Computed values

formula & symmetry & system & theory & result \\
\hline
NaLi₃TiS₄ & P4̄3m & - & PET-OMat-S (machine-learned potential) & longitudinal sound velocity vl (polycrystalline) 4.500 km/s; polycrystalline transverse sound velocity 2.293 km/s; Debye temperature from elastic constants 268.3 K \\
LaPdCuZn & R3m & -3.6% biaxial strain parallel to (112̄0) & HSE06 & electronic density of states near the Fermi level (within about 0.2 eV) 0.447 states/eV per atom; average vF 6.169 10⁵ m/s; direction-averaged in-plane stress σip (positive for tension) -5.024 GPa \\